r²SCAN predicts that O_i in K2Zn3O4 (space group C2/c) has a binding energy of one added O atom of -0.32 eV, a volume that one added O atom takes up of 11.8 Å³ and a change of the cell's net moment with one O atom added of 0.00 μB.
r²SCAN predicts that YOBr (yttrium oxybromide) (space group P4/nmm) has an energy of formation of -3.23 eV per atom.
vdW-DF-cx gives PbFCl-type lead fluoroiodide a density of 7.53 g/cm³ and an energy above competing phases of -19 meV/atom.
r2SCAN+rVV10 gives MgGa2GeO6 (space group R3) a mean electron mass of 0.31 electron masses.